Computed values

crystal	system	functional	remark	result
bare W(100)	one impact of a neutral 15 eV He atom, incident along the normal, on a line that passes 1.36 Å from W at the top and 1.23 Å from W 1.5 Å below the top, slab at 0 K	r²SCAN molecular dynamics	one trajectory, not a mean	kinetic energy of the remaining atoms at the end of the simulation (114 fs) 0.80 eV; final potential energy gain after 114 fs 0.67 eV; energy dissipated by the damping representing the surrounding solid by the end of the 114 fs run 0.07 eV
chlorinated monoclinic HfO2(-111), with 2.3 terminal Cl and 6.9 bridging Cl per nm²	one impact of a neutral 25 eV Ar atom, incident along the normal, aimed at a point 0.1 Å from the highest atom, which is Cl, on a line that passes 0.07 Å from Cl 2.1 Å above the top and 0.70 Å from Hf 0.2 Å below the top, slab at 0 K	r²SCAN molecular dynamics	one trajectory, not a mean	kinetic energy of the remaining atoms at the end of the simulation (334 fs) 7.28 eV; final potential energy gain after 334 fs 11.05 eV; energy dissipated by the damping representing the surrounding solid by the end of the 334 fs run 6.58 eV
graphite (0001) substrate	one impact of a neutral 14 eV Ar atom, 45° off normal, 0 K slab, initial line of flight 1.47 and 0.92 Å from two outermost-layer C atoms	r²SCAN molecular dynamics	one trajectory, not a mean	kinetic energy of the remaining atoms at the end of the simulation (176 fs) 4.32 eV; final potential energy gain after 176 fs 2.30 eV; energy dissipated by the damping representing the surrounding solid by the end of the 176 fs run 1.40 eV
Cl-terminated Si0.5Ge0.5(100)-(2×1) (one Cl per dimer atom)	one impact of a neutral 25 eV Ar atom, incident along the normal, on a line that passes 1.58 Å from Cl 1.9 Å above the top and 1.82 Å from Si 2.5 Å below the top, slab at 0 K	r²SCAN molecular dynamics	the total energy wasn't well conserved; one trajectory, not a mean	kinetic energy of the remaining atoms at the end of the simulation (586 fs) 7.40 eV; final potential energy gain after 586 fs 7.47 eV; energy dissipated by the damping representing the surrounding solid by the end of the 586 fs run 7.22 eV